{"formula": "RuSi", "sg": "Pm-3m", "case": "slip by 1/2[11-1] on (112)", "xc": "RPBE on r2SCAN geometries", "remark": "not checked against measurements", "GSFE at full slip (normal relaxation only) [mJ/m²]": 1666}
{"formula": "platinum", "sg": "Fm-3m, no. 225", "case": "1/6[11-2](111) slip, under 2% compressive biaxial strain in the plane", "xc": "LDA on r2SCAN geometries", "remark": "not checked against measurements", "GSFE at full slip (normal relaxation only) [mJ/m²]": 249}
{"formula": "zirconium carbide", "sg": "Fm-3m, no. 225", "case": "1/6[-1-12](111) slip", "xc": "PBEsol on r2SCAN geometries", "remark": "not checked against measurements", "GSFE at full slip (normal relaxation only) [mJ/m²]": 2788}
{"formula": "Pt3Ti", "sg": "Pm-3m", "case": "slip by 1/6[11-2] on (111), between atomic planes 2.26 Å apart", "xc": "PBEsol on r2SCAN geometries", "remark": "not checked against measurements", "GSFE at full slip (normal relaxation only) [mJ/m²]": 593}